Simulation summary

Q: What does r²SCAN+rVV10 give for the band of the Ge-Cl stretch of Cl bonded to Ge (one mode per cell) at the reacting site after the step SiH2Cl2(g) → SiH2Cl* + Cl* (at neighbouring atoms of two dimers in one row (bare Ge and bare Ge)) on Si(001)-2×1 with adsorbed H on all spectator sites (supercell cross-section 2.4 nm²) (remark: the product may have lower forms)?
A: The average length of the bonds undergoing the stretching vibration is 2.190 Å and the axial component of the bond's Cartesian interatomic force constant is 11.3 eV/Å².

Task: estimate the DFT (PBEsol) result for the band of the O-H stretch of OH bonded to Si (one mode per cell) at the reacting site after the step O-H* + SiH3(NiPr2) → O-SiH3* + HNiPr2 on α-cristobalite SiO2(101) with 4.9 single silanols per nm² (1.6 nm² cell) (remark: the product may have lower forms).
Answer: average length of the bonds undergoing the stretching vibration 0.979 Å